crystal	case	theory	remark	result
amorphous In-Ga-Zn oxide (In:Ga:Zn = 2:1:3)	Zn atom (bonded to 4 O; 2.93 Å from the defect) at interstitial H (charge +1; as a hydroxyl; nearest metals In at 2.4 Å, Zn at 2.4 Å, Zn at 2.5 Å, Zn at 2.6 Å and Zn at 2.7 Å)	LAK on r2SCAN geometries	such values missed their lab check; a learned potential made the glass; the sign means little, as η is near 1	quadrupole coupling C_Q of ⁶⁷Zn 22.8 MHz
α-Ga2O3	substitutional C on the O site, 1 × 10²⁰ cm⁻³ defects in the -1 charge state, 1 unpaired electron each, excluding scattering by free carriers	r2SCAN + T-matrix and Boltzmann transport	this method missed its lab check on dopants that give free carriers; the defect's scattering is probably a little low; leaves out scattering by the defect's spin or reorientation; the change in the bonds probably reaches beyond the atoms calculated	mean phonon-defect scattering rate from the force-constant change alone (1.5 THz) 0.50 ns⁻¹; mean phonon-defect scattering rate from the force-constant change alone (2 THz) 1.8 ns⁻¹; mean phonon-defect scattering rate from the force-constant change alone (3 THz) 31 ns⁻¹; mean phonon-defect scattering rate from the force-constant change alone (4 THz) 61 ns⁻¹; mean phonon-defect scattering rate from the force-constant change alone (6 THz) 33 ns⁻¹; mean phonon-defect scattering rate from the force-constant change alone (8 THz) 78 ns⁻¹
otherwise H-saturated 4H-SiC(0001)	reaction H(g) + Cl* → HCl(g) (abstraction by a radical) at a surface Si atom, H bonded to a neighbouring Si, A = 0.98 nm² per cell	HSE06-D3(BJ)//r2SCAN+rVV10	r2SCAN+rVV10 missed its lab check on barriers	activation barrier (from the adsorbed state) 0.61 eV; transition-state energy (relative to the separated reactants) 0.60 eV; reverse barrier (from the adsorbed products) 0.37 eV
β-Si3N4(0001) with 6.0 NH2 and 6.0 NH per nm²	reaction N-SiHCl2* + NH2 → N-SiCl2* + NH3 (hydrogen abstraction by a radical; following N-H* + SiHCl3 → N-SiHCl2* + HCl; the grafted Si is bonded to one NH of the surface), 1.50 nm² cell	transition-state theory on HSE06-D3(BJ)//r2SCAN+rVV10 with a CCSD(T) cluster correction	not checked against measurements	log10 of the rate constant of crossing the barrier in s⁻¹ (from the adsorbed state, 300 °C) 9.4